With B2GP-PLYP-D3(BJ)//ωB97X-D3(BJ), we obtain for the gas-phase dissociation GaH2(OiPr) → GaH2 + OiPr (remark: not checked against measurements) a dissociation energy at 0 K of 4.18 eV.

With RPBE//rev-vdW-DF2, we obtain for the reaction Ru(CH2CHCH2)* → Ru* + CH2CHCH2* on Ru(0001) an energy barrier for the surface reaction from the adsorbed initial state of 1.02 eV.

With HSE06 ΔSCF on r2SCAN+rVV10 geometries, we obtain for a C atom (in CH2O2; bonded to H and 2 O, and to Si of the surface) of reacted HCOOH (inserted into a surface Si-Si bond) on Si(100)-(2×1):H,OH with one of each on every dimer and all OH along the same edge of the row (coverage 0.85 per nm²) (remark: other products may be lower) a binding energy E_b of the carbon 1s level with respect to the vacuum level of the surface without adsorbates (calibrated to one measured line) of 291.71 eV.

With binary-encounter-Bethe (BEB) theory on Hartree-Fock orbitals with an ωB97M-V threshold, we obtain for gaseous TiF2 (name: titanium difluoride) (remark: not checked against measurements; Hartree-Fock's electronic state may differ from DFT's) a total electron-impact ionization cross section at 10 eV of 0.169 Å², a total electron-impact ionization cross section at 12 eV of 0.336 Å², a total electron-impact ionization cross section at 15 eV of 0.570 Å², a total electron-impact ionization cross section at 20 eV of 1.33 Å², a total electron-impact ionization cross section at 30 eV of 2.84 Å² and a total electron-impact ionization cross section at 50 eV of 4.29 Å².

With r2SCAN+rVV10, we obtain for the etch step (*CH2)(*O)2SiF + H(g) → (*O)2SiF• + *CH3 (H• breaking the Si-C back bond, from the C side; CH2 in place of one of the site's O neighbours) on α-cristobalite SiO2(101) with 4.9 single silanols per nm² (1.63 nm² cell) a C-H separation at the saddle point (bond formed in the reaction) of 1.41 Å, a Si-C separation at the saddle point (bond broken in the reaction) of 2.16 Å and a lower bound on the magnitude of the transition-state imaginary frequency of 1062 1/cm.

With a collision-limit estimate on ωB97M(2)//PBE0-D3(BJ), we obtain for the gas-phase reaction FeI3 → FeI2 + I (remark: not checked against measurements) a log₁₀ of the upper-bound high-pressure-limit rate coefficient in s⁻¹ at 200 °C of -0.1, a log₁₀ of the upper-bound high-pressure-limit rate coefficient in s⁻¹ at 300 °C of 2.6 and a log₁₀ of the upper-bound high-pressure-limit rate coefficient in s⁻¹ at 400 °C of 4.6.

Calculations on an O atom (neighbours Ga at 1.88 Å (which has 4 O), Ga at 1.91 Å (4 O), In at 2.19 Å (5 O), In at 2.55 Å (6 O); 2.25 Å from the defect) at an O vacancy (charge +2; the missing O was bonded to 4 In and 1 Ga; nearest metals Ga at 2.2 Å, In at 2.2 Å, In at 2.4 Å, In at 2.5 Å and In at 2.6 Å) in In-Ga-O in the amorphous phase (In:Ga at. ratio 3:1) with HSE06 ΔSCF on r2SCAN geometries (remark: not checked against measurements; a learned potential made the glass; includes a lasting rearrangement of the glass; without the cell's charged background, about 0.2 eV higher per unit of positive charge) yield a ΔBE(O 1s) relative to the O mean in the defect-free film of 1.15 eV.

With r2SCAN+rVV10, we obtain for the etch step (*N)2(*NH)SiF + HF(g) + H2O(g) → (*N)(*NH)SiF2 + *NH + H2O(g) (HF breaking the Si-N back bond (to *N), with H2O as the proton's relay) on β-Si3N4 (0001) slab with 6.0 surface OH and 6.0 surface NH per square nanometer (1.50 nm² cell) (remark: the surface is metastable, as it has a lower form) a zero-point energy contribution to the activation energy from the adsorbed state of -0.03 eV, a ZPE correction to E_TS (referenced to separated reactants) of 0.14 eV, a ZPVE correction to the pre-reaction co-adsorption energy of both molecules of 0.17 eV and a ΔZPE of reaction (separated reactants → separated products) of 0.11 eV.

Calculations on a single gas-phase pair of neutral I and Re atoms (lowest electronic state found, spin-unrestricted) with scalar-relativistic r2SCAN yield an expectation value of the S² operator with the atoms 0.9 Å apart of 2.01, an expectation value of the S² operator with the atoms 1 Å apart of 2.01, an expectation value of the S² operator with the atoms 1.1 Å apart of 2.01, an expectation value of the S² operator with the atoms 1.2 Å apart of 2.02, an expectation value of the S² operator with the atoms 1.3 Å apart of 2.01 and an expectation value of the S² operator with the atoms 1.4 Å apart of 0.00.

Calculations on ZrO2:(Ba,Nb) in the polar Pca2₁ phase, on 3.12% and 6.25% of cation sites respectively (stress-free, one quasi-random Zr29Nb2BaO64 cell) with PBEsol (remark: not checked against measurements) yield an a of 5.273 Å, a cell length b of 5.067 Å and a c-axis length of 5.089 Å.

With harmonic transition-state theory on rev-vdW-DF2, we obtain for the surface step Nb(CH3)3Cl2* + SiI3* → Nb(CH3)3Cl* + SiClI3* on the silicon-terminated (10-12) face of NbSi2 (remark: this method missed its lab check on barriers; only an estimate, as no saddle converged) a log10 k_fwd (s⁻¹ per site, unit coverages) at 200 °C of 2.0, a log10 k_fwd (s⁻¹ per site, unit coverages) at 300 °C of 4.4, a log10 k_fwd (s⁻¹ per site, unit coverages) at 400 °C of 6.1 and a log10 of the reverse rate constant in s⁻¹ at 300 °C, per site at unit coverages of 10.3.

Calculations on nitrogen vacancy near the interface of (0001)-oriented GaN with Al2O3 (1.5 Å into the GaN from interface 1, the Ga face, (0001), of GaN against Al2O3, total charge +1, reaction: the N vacancy + H2 → 2 H on its cations) with HISS (remark: one path at one site in one model; not checked against measurements) yield a ΔE‡ (forward) of 0.91 eV, an energy of the transition state relative to the final state of 2.01 eV and a reaction energy (negative = exothermic) of -1.10 eV.